Calculated properties

Calculations on CaGa2As2O7 [R32] with RS-DDH yield a theoretical direct band gap of 6.745 eV.

With M08-SO, we obtain for IMgO6Tl [P312, no. 149] a theoretical direct band gap of 5.407 eV.